The reaction O-H* + SiH3(NiPr2) → O-SiH3* + HNiPr2 (first ligand exchange) on dried amorphous SiO2, with strained, exposed Si and 1.4 free OH per nm² (1.45 nm² cell) was studied in transition-state theory on rev-vdW-DF2//r²SCAN+rVV10 (remark: r2SCAN+rVV10 missed its lab check on barriers; a more strongly bound state lies off this path; may bind too strongly, as part of the slab is held; one patch of a glass that a learned potential made; the gas binds more strongly elsewhere, from where a barrier would be higher), where its log10 k for the surface reaction of the adsorbed reactant (k in s⁻¹, 100 °C) equals 9.2, its log10 k for the surface reaction of the adsorbed reactant (k in s⁻¹, 200 °C) equals 9.8, its log10 k for the surface reaction of the adsorbed reactant (k in s⁻¹, 300 °C) equals 10.2 and its log10 k for the surface reaction of the adsorbed reactant (k in s⁻¹, 400 °C) equals 10.5.
The reaction Si-H* + Ni(iPr-amd)2 → Si-Ni(iPr-amd)* + HiPr-amd (ligand exchange on a hydrogen-ended surface; iPr-amd = N,N'-diisopropylacetamidinato) on silicon (100)-(2×1) surface, dimer dangling bonds each saturated by one H (1.18 nm² supercell) was studied in transition-state theory on rev-vdW-DF2//r²SCAN+rVV10 (remark: not checked against measurements; a lower path may exist; a spin crossing wasn't calculated; crowded by its periodic images), where its log10 k (s⁻¹) for barrier crossing from the adsorbed state, 100 °C equals -3.6, its log10 k (s⁻¹) for barrier crossing from the adsorbed state, 200 °C equals -0.1, its log10 k (s⁻¹) for barrier crossing from the adsorbed state, 300 °C equals 2.2 and its log10 k (s⁻¹) for barrier crossing from the adsorbed state, 400 °C equals 3.8.
The reaction GeH3* → GeH* + H2(g) (elimination from an adsorbed fragment; the group's H leaves with one of its own H atoms) at two bonded surface atoms (Ge-GeH3 and Ge-H) on H/Ge(110) surface, H-covered everywhere but the reaction site (1.36 nm² supercell) was studied in transition-state theory on ωB97M-V//r²SCAN+rVV10 with a CCSD(T) cluster correction (remark: not checked against measurements; a higher saddle may lie on the way; a lower path may exist; the surface rearranged as it relaxed), where its log k (base 10, s⁻¹), 300 °C equals -2.8, its log k (base 10, s⁻¹), 400 °C equals -0.4 and its log k (base 10, s⁻¹), 500 °C equals 1.4.
The reaction Ga(CH3)2* + H* → GaCH3* + CH4(g) (elimination from an adsorbed fragment; the group's CH3 leaves with the other site's H) at neighbouring atoms of two dimers in one row (Ge-Ga(CH3)2 and Ge-H) on (001)-oriented Si with an otherwise H-saturated 2×1 surface reconstruction (cell area 2.36 nm²) was studied in transition-state theory on HSE06-D3(BJ)//r²SCAN+rVV10 (remark: not checked against measurements), where its log10 of the first-order rate constant for barrier crossing in 1/s at 400 °C equals 0.1, its log10 of the first-order rate constant for barrier crossing in 1/s at 600 °C equals 2.9, its log10 of the first-order rate constant for barrier crossing in 1/s at 800 °C equals 4.7 and its log10 of the first-order rate constant for barrier crossing in 1/s at 1000 °C equals 5.9.